{"compound": "Ta₂WGe₆", "space_group": "C222", "method": "HISS", "N(E) within ~0.2 eV of E_F [states/eV per atom]": 0.175}
{"compound": "Sr₂Ca", "space_group": "I4/mmm", "method": "OFR2", "remark": "doubtful: the average over energy may be far from the value at the Fermi level itself, and can even change the other way", "N(E) within ~0.2 eV of E_F [states/eV per atom]": 1.231}
{"compound": "Ti₃CuAl₂", "space_group": "Pm", "method": "mBEEF", "N(E) within ~0.2 eV of E_F [states/eV per atom]": 0.650}
{"compound": "LaGa2Al4", "space_group": "Cmmm", "method": "TM", "N(E) within ~0.2 eV of E_F [states/eV per atom]": 0.548}
{"compound": "Ni2CuSn", "space_group": "I4/mmm", "system": "+2% biaxial strain in the (001) plane", "method": "r2SCAN+rVV10", "N(E) within ~0.2 eV of E_F [states/eV per atom]": 0.581, "average band velocity magnitude at E_F [10⁵ m/s]": 5.281, "strain energy [meV/atom]": 1.503, "average in-plane stress (σ_xx + σ_yy)/2 (tensile > 0) [GPa]": 0.640}
{"compound": "TiVC₂", "space_group": "R3̄m", "method": "r2SCAN-L", "N(E) within ~0.2 eV of E_F [states/eV per atom]": 0.430, "average band velocity magnitude at E_F [10⁵ m/s]": 4.013, "intraband plasma frequency ω_p (isotropic average) [eV]": 4.699, "ab-plane unscreened plasma frequency [eV]": 4.639, "bare c-axis plasma frequency ω_p,c [eV]": 4.817, "(ρλ)_avg over directions [10⁻¹⁶ Ω m²]": 10.34}
{"compound": "YAu2Ge2", "space_group": "I4/mmm", "method": "PBEsol", "N(E) within ~0.2 eV of E_F [states/eV per atom]": 0.255, "VRH shear modulus G [GPa]": 27.62, "Young's modulus (Voigt–Reuss–Hill average) [GPa]": 76.41, "c11 [GPa]": 136.2, "c12 [GPa]": 81.51, "c13 [GPa]": 98.94}
{"compound": "Ta₂Hf₂MoP₅", "space_group": "P6̄m2", "method": "HSE06", "N(E) within ~0.2 eV of E_F [states/eV per atom]": 0.468}
{"compound": "PdNiGe", "space_group": "P4/nmm", "system": "+1% uniaxial strain along [110]", "method": "HSE06", "N(E) within ~0.2 eV of E_F [states/eV per atom]": 0.132, "strain energy [meV/atom]": 0.885, "uniaxial tensile stress (negative in compression) [GPa]": 2.127}
{"compound": "Cu₂Ga₂Ge", "space_group": "P3̄m1", "method": "PBEsol", "N(E) within ~0.2 eV of E_F [states/eV per atom]": 0.349, "intraband plasma frequency ω_p (isotropic average) [eV]": 7.555, "ab-plane unscreened plasma frequency [eV]": 7.632, "bare c-axis plasma frequency ω_p,c [eV]": 7.400, "(ρλ)_avg over directions [10⁻¹⁶ Ω m²]": 8.626, "in-plane ρ_0 × λ (⊥ c) [10⁻¹⁶ Ω m²]": 8.393}
{"compound": "CoNiCuAl₃", "space_group": "P3m1", "method": "PBEsol", "N(E) within ~0.2 eV of E_F [states/eV per atom]": 0.420, "VRH shear modulus G [GPa]": 74.36, "Young's modulus (Voigt–Reuss–Hill average) [GPa]": 194.0, "c11 [GPa]": 303.5, "c12 [GPa]": 115.9, "c13 [GPa]": 82.99}
{"compound": "Cu₂SnGeTe₄", "space_group": "Fmm2", "system": "on the lattice of Na2SnGeTe4", "method": "WC", "N(E) within ~0.2 eV of E_F [states/eV per atom]": 0.451}
{"compound": "Hf₅C", "space_group": "R3̄m", "method": "rev-vdW-DF2", "N(E) within ~0.2 eV of E_F [states/eV per atom]": 0.897}
{"compound": "ZrCr₂Mn", "space_group": "F4̄3m", "system": "on the lattice of TiCr2Mn", "method": "LAK", "remark": "doubtful", "N(E) within ~0.2 eV of E_F [states/eV per atom]": 0.534, "average band velocity magnitude at E_F [10⁵ m/s]": 3.876, "spin polarisation near the Fermi level [%]": -61.47, "maximum local spin moment [Bohr magnetons]": 2.854}
{"compound": "TiZrTaSe6", "space_group": "P3m1", "system": "+1.5% biaxial strain in the (0001) plane, other dimensions held", "method": "HSE12", "N(E) within ~0.2 eV of E_F [states/eV per atom]": 0.281}
{"compound": "V₄InAlC₂", "space_group": "P6̄m2", "method": "PBEsol", "N(E) within ~0.2 eV of E_F [states/eV per atom]": 0.592, "VRH shear modulus G [GPa]": 127.4, "Young's modulus (Voigt–Reuss–Hill average) [GPa]": 308.0, "c11 [GPa]": 345.4, "c12 [GPa]": 78.18, "c13 [GPa]": 106.9}
{"compound": "Zr₂PdN", "space_group": "R3̄m", "system": "on the lattice of Ti2PdN", "method": "r²SCAN", "N(E) within ~0.2 eV of E_F [states/eV per atom]": 0.502, "average band velocity magnitude at E_F [10⁵ m/s]": 4.187, "intraband plasma frequency ω_p (isotropic average) [eV]": 4.508, "ab-plane unscreened plasma frequency [eV]": 5.135, "(ρλ)_avg over directions [10⁻¹⁶ Ω m²]": 12.02, "in-plane ρ_0 × λ (⊥ c) [10⁻¹⁶ Ω m²]": 9.262}
{"compound": "V₅Mo", "space_group": "P3̄m1", "system": "+1.2% biaxial strain in the (0001) plane", "method": "WC", "N(E) within ~0.2 eV of E_F [states/eV per atom]": 1.418}
{"compound": "Y₂FeZnC", "space_group": "P4/mmm", "system": "+2.4% uniaxial strain along [110]", "method": "vdW-DF3-opt1", "N(E) within ~0.2 eV of E_F [states/eV per atom]": 0.425, "strain energy [meV/atom]": 3.118, "uniaxial tensile stress (negative in compression) [GPa]": 2.588}
{"compound": "SrAg4", "space_group": "I4/mmm", "method": "TM", "N(E) within ~0.2 eV of E_F [states/eV per atom]": 0.346}
{"compound": "Cd₃Sn₂SeTe₄", "space_group": "I4mm", "system": "on the lattice of Pb3Sn2SeTe4", "method": "r2SCAN+SOC", "remark": "doubtful: a control may not isolate what it is meant to, or may not be quite as described", "N(E) within ~0.2 eV of E_F [states/eV per atom]": 0.170}
{"compound": "Zr4GeSn3", "space_group": "P-43m", "method": "BLYP", "N(E) within ~0.2 eV of E_F [states/eV per atom]": 0.425}
{"compound": "Cr₂PtAu₅", "space_group": "I4/mmm", "method": "r2SCAN+rVV10", "N(E) within ~0.2 eV of E_F [states/eV per atom]": 0.421, "spin polarisation near the Fermi level [%]": 59.12, "maximum local spin moment [Bohr magnetons]": 3.947}
{"compound": "BaCu₂AlS₄", "space_group": "I4̄2m", "method": "LDA", "N(E) within ~0.2 eV of E_F [states/eV per atom]": 0.487}
{"compound": "CdPd₅As", "space_group": "P4/mmm", "method": "OFR2", "N(E) within ~0.2 eV of E_F [states/eV per atom]": 0.363}
{"compound": "TaZrC", "space_group": "P3m1", "method": "PBEsol", "N(E) within ~0.2 eV of E_F [states/eV per atom]": 0.978, "average band velocity magnitude at E_F [10⁵ m/s]": 2.834, "intraband plasma frequency ω_p (isotropic average) [eV]": 4.338, "ab-plane unscreened plasma frequency [eV]": 4.444, "bare c-axis plasma frequency ω_p,c [eV]": 4.117, "(ρλ)_avg over directions [10⁻¹⁶ Ω m²]": 8.748}
{"compound": "Y3Al4Ge2", "space_group": "P-62m", "method": "SCAN+rVV10", "N(E) within ~0.2 eV of E_F [states/eV per atom]": 0.413}
{"compound": "Al₄Sb₃Se", "space_group": "Pmm2", "system": "on the lattice of Sc4Sb3Se", "method": "r2SCAN-L", "N(E) within ~0.2 eV of E_F [states/eV per atom]": 0.387}
{"compound": "Ir₇Al", "space_group": "Fm3̄m", "method": "OFR2", "N(E) within ~0.2 eV of E_F [states/eV per atom]": 0.760}
{"compound": "MgAg₅", "space_group": "P6̄2m", "method": "r²SCAN", "N(E) within ~0.2 eV of E_F [states/eV per atom]": 0.271, "intraband plasma frequency ω_p (isotropic average) [eV]": 8.164, "ab-plane unscreened plasma frequency [eV]": 8.029, "bare c-axis plasma frequency ω_p,c [eV]": 8.426, "(ρλ)_avg over directions [10⁻¹⁶ Ω m²]": 9.793, "in-plane ρ_0 × λ (⊥ c) [10⁻¹⁶ Ω m²]": 9.862}
{"compound": "TiMoN", "space_group": "P4/nmm", "method": "PBEsol", "N(E) within ~0.2 eV of E_F [states/eV per atom]": 0.617, "VRH shear modulus G [GPa]": 127.5, "Young's modulus (Voigt–Reuss–Hill average) [GPa]": 329.4, "c11 [GPa]": 439.5, "c12 [GPa]": 119.7, "c13 [GPa]": 199.6}
{"compound": "NbV2Zn3", "space_group": "C2/m", "system": "on the lattice of NbV2Al3", "method": "PBEsol", "N(E) within ~0.2 eV of E_F [states/eV per atom]": 0.866}